DFT results

formula, system, theory, remark, result
CF adsorbed on the Ru (0001) facet, -, rev-vdW-DF2, this method missed its lab check, "formation energy taking CH4(g), HF(g) and H2(g) as reference states 1.04 eV"
CH3N(C)CH2C(CH)O adsorbed on the Ni (111) facet, -, optB88-vdW//rev-vdW-DF2, the same calculation in rev-vdW-DF2 missed its lab check, "E_f (vs. CH4(g), NH3(g), H2O(g), H2(g)) 5.48 eV"
fluorine substituting for oxygen in amorphous InGaZnO4 generated with a cooling rate of 3 K/ps, "site-averaged, Fermi level at the conduction band minimum (n-type limit), ½F2 and ½O2 references", HISS, "a learned potential made the glass; not checked against measurements; some sites trap no further electrons; some of its traps are shallow in r2SCAN, and may ionise in a larger cell", formation energy at charge -1 0.47 eV
interstitial N2 in amorphous InGaZnO_x (In:Ga:Zn = 2:3:1), "relative to N2 gas with E_F at the conduction band minimum, for a void-adjacent site whose q = 0 configuration is molecular N2 with neither N metal-bound", r2SCAN, a learned potential made the glass; not checked against measurements; without dispersion; one site in one model, formation energy at charge 0 -0.02 eV
interstitial H near the interface of amorphous HfO2 on amorphous InGaZn4O7, "0.7 Å into the amorphous HfO2 from interface 2, bonded to 1 O at charge +1, bonded to 1 In + 1 Zn at charge -1, Fermi level at the VBM of amorphous InGaZn4O7, against H2 molecules", HISS, one site in one model; not checked against measurements, formation energy of the defect with charge q = +1 -4.24 eV
N_O in amorphous In-Ga-Zn-O (In:Ga:Zn = 1:1:2), "at an O site originally bonded to In at 2.04 Å, Zn at 2.07 Å, Zn at 2.10 Å, In at 2.17 Å, Fermi level at the conduction band minimum, against ½N2 and ½O2", HSE06, "a learned potential made the glass; not checked against measurements, and a related check on crystals missed; a single hole may be bound too weakly; one site in one model", formation energy at charge 0 4.61 eV
one added water molecule (whole or as two hydroxyls) in amorphous In-Zn oxide (In:Zn = 1:2), "at a site beside a void where it rests at charge 0 as two hydroxyls, with O bonded to Zn at 2.02 Å, In at 2.15 Å, In at 2.26 Å, and O bonded to Zn at 2.01 Å, Zn at 2.04 Å, In at 2.16 Å, Fermi level at the conduction band minimum, against water vapour", HISS, "a learned potential made the glass; not checked against measurements, and a related check on crystals missed; without dispersion; one site in one model", formation energy at charge 0 -1.06 eV
Si vacancy near the interface of HfO2/SiO2 on Si0.75Ge0.25(001) strained to Si, "1.7 Å into the Si0.75Ge0.25 from interface 1, the upper (001) face of Si0.75Ge0.25 against SiO2, at a site bonded to 1 Ge + 3 Si, Fermi level at the VBM of Si0.75Ge0.25, against Si", HISS, one site in one model; includes a wider rearrangement of the stack; not checked against measurements, formation energy of the defect with charge q = -1 4.27 eV
"SiClCH2CHCH2/IrSi(011), Si-terminated, axes b < a < c", -, RPBE//rev-vdW-DF2, the same calculation in rev-vdW-DF2 missed its lab check, "E_f (vs. CH4(g), SiH4(g), HCl(g), H2(g)) 1.56 eV"
Cl_O in amorphous In-Ga-Zn-O (In:Ga:Zn = 5:1:6), "O site with d(O–Ga) = 1.82 Å and d(O–In) = 2.13, 2.19 Å in the defect-free cell, ε_F at CBM, μ = ½E(Cl2) and ½E(O2)", r2SCAN, a learned potential made the glass; not checked against measurements; one site in one model; in a larger cell the conduction band may take its electrons, formation energy at charge -1 4.50 eV
N_O in amorphous In-Ga-Zn-O (In:Ga:Zn = 1:1:4), "substituting for O that had bonds to Ga (1.84 Å), Zn (1.99 and 2.25 Å) and In (2.18 Å), n-type limit (E_F at CBM), ½N2 and ½O2 reservoirs", HSE06 (relaxed in HSE06), "a learned potential made the glass; not checked against measurements, and a related check on crystals missed; one site in one model", formation energy at charge +1 5.99 eV; formation energy at charge 0 4.70 eV; formation energy at charge -1 3.66 eV
Al(C2H5)3I adsorbed on Al-terminated Al3Ta(110), -, optB88-vdW//rev-vdW-DF2, the same calculation in rev-vdW-DF2 missed its lab check, "reaction energy to form it from solid aluminum and gaseous CH4, HI and H2 1.27 eV"